Computed values

formula; space group; theory; remark; energy of formation [eV/atom]
LaFeMnSi2; I-4m2; HSE; doubtful; -0.54